A (110) slab of WTiO4 (space group I41md) (film thickness 4.7 Å) was studied in GGA-PBEsol, where its E_surf equals 1.21 J m⁻².